Simulation summary

Task: estimate the B3LYP result for C6H23N3NiO7Se (space group P-1) (on the lattice of C6H23N3NiO7S).
Answer: total magnetic moment per atom 0.05 Bohr magnetons per atom

Task: estimate the PBEsol result for Sc4PbTe3 (space group Pm-3m).
Answer: crystallographic density Dx 6.457 g cm⁻³, average nearest-neighbour interatomic distance 2.914 Å, a-axis lattice constant 5.828 Å and ⟨dNN⟩ (Pb site, 6-fold coordination) 2.914 Å

Task: estimate the PBEsol result for TaCoSi (space group Pnma).
Answer: Debye temperature from elastic constants 498.1 K

Task: estimate the PET-MAD-S 1.6 (machine-learned potential) result for Hf3Zr3CoBi2 (space group P-62m) (+1% biaxial strain in the (0001) plane, other dimensions held).
Answer: ΔE vs. the undeformed cell 3.443 meV atom⁻¹ and average in-plane stress (tensile positive) 2.500 GPa

Task: estimate the PBEsol result for Ti5Ta (space group P-62m) (+2.4% uniaxial strain along [0001]).
Answer: D(E) averaged from about 0.2 eV below to about 0.2 eV above EF 1.505 states/eV per atom, ΔE vs. the undeformed cell 4.514 meV atom⁻¹ and tension-positive uniaxial stress 3.569 GPa

Q: What does MACE-MPA-0 (machine-learned potential) give for LaAg7O12 (space group Im-3)?
A: The bulk elastic modulus is 127 GPa.

Task: estimate the HSE06 result for VNi3 (space group P6_3/mmc).
Answer: calculated band gap 0.00 eV

Task: estimate the PBEsol result for SrPtGe2 (space group R-3m).
Answer: formation enthalpy -0.73 eV/atom

Q: What does PET-MAD-S 1.6 (machine-learned potential) give for Zr2Sn (space group P4/nmm) (on the lattice of Zr2Ge)?
A: The elastic stiffness coefficient c44 is 30.01 GPa and the Poisson's ratio (Voigt–Reuss–Hill average) is 0.408.

Task: estimate the rVV10 result for Fe7Ru (space group Fm-3m).
Answer: total magnetic moment per atom 2.07 Bohr magnetons per atom

Q: What does rev-vdW-DF2 give for SnY4S7 (space group P-3m1)?
A: The average volume per atom is 25.1 Å³ per atom.

Task: estimate the PBEsol result for Cu2SiS2Te (space group Imm2).
Answer: wavenumber of the lowest-lying optical phonon at the Brillouin zone centre (negative if imaginary) 68.61 cm⁻¹